compound, space group, system, method, remark, specific surface energy [J/m2]
AgMgSr6 (100), "I4/mmm, no. 139", 8.6 Å thick, PBEsol, -, 0.43
AsCrRh (10-10), "P-62m, no. 189", 22.1 Å thick, PBEsol, not the ground state, 1.61
Hf2N3Sc2 (110), "C2/m, no. 12", 9.1 Å thick, r2SCAN, -, 2.48
Cd2OSe (100), "Pnma, no. 62", 6.0 Å thick, r2SCAN+D4, doubtful: it includes the strain energy of another functional's geometry, 0.44
AlW (111), "Fd-3m, no. 227", 10.8 Å thick, r2SCAN+rVV10, doubtful: it includes the strain energy of another functional's geometry, 2.54
CsNaTe (100), "P4/nmm, no. 129", 7.9 Å thick, r2SCAN, -, 0.31
rock-salt ORa (110), -, 10.0 Å thick, PBEsol, -, 0.78
AuPtSn4 (101), "P4/mmm, no. 123", 15.2 Å thick, PET-MAD-S 1.6 (machine-learned potential), -, 0.52
ordered Hf0.5Ti0.5MoN2 (010), "C2/m, no. 12", 4.3 Å thick, r2SCAN, -, 2.55
CoNi (10-11), "P-3m1, no. 164", 6.2 Å thick, HSE06, doubtful: it includes the strain energy of another functional's geometry, 1.98
FeSi (110), "Pm-3m, no. 221", 17.4 Å thick, r2SCAN, -, 1.85
CaInN, P4/nmm, "(110) surface, 10.2 Å film", r2SCAN+D3(BJ), -, 0.67
InLa2Zn2 (100), "P4/mbm, no. 127", 10.8 Å thick, r2SCAN+SOC, -, 0.97
Ca2Cu3 (10-10), "P-3m1, no. 164", 10.6 Å thick, vdW-DF-cx, -, 1.37
ordered PbS0.6Se0.2Te0.2 (100), "Imm2, no. 44", 8.5 Å thick, GAM, doubtful: it includes the strain energy of another functional's geometry, 0.12
Ga5PAs4, Imm2, "(100) surface, 7.9 Å film", r2SCAN, -, 0.75
SiTa2 (100), "Pnma, no. 62", 13.4 Å thick, LDA, doubtful: it includes the strain energy of another functional's geometry, 3.50
IrCuB, Fdd2, "(100) surface, 8.6 Å film", LDA, doubtful: it includes the strain energy of another functional's geometry, 2.63
AuCu2Mg (100), "I4/mmm, no. 139", 7.7 Å thick, r2SCAN, -, 1.26
Co2PtTe6 (11-20), "P-31m, no. 162", 10.0 Å thick, HSE06, doubtful: it includes the strain energy of another functional's geometry, 0.81
Ag2GaSr2 (100), "C2/c, no. 15", 5.0 Å thick, HSE06, doubtful: it includes the strain energy of another functional's geometry, 0.54
Nb2O6Ta (100), "P42/mnm, no. 136", 9.8 Å thick, SevenNet-0 (machine-learned potential), -, 0.95
ordered Rb0.8K0.2H (11-20), "R-3m, no. 166", 8.3 Å thick, SevenNet-0 (machine-learned potential), -, 0.28
BaSrPd2P2, P-3m1, "(11-20) surface, 4.1 Å film", mBEEF, doubtful: it includes the strain energy of another functional's geometry, 0.77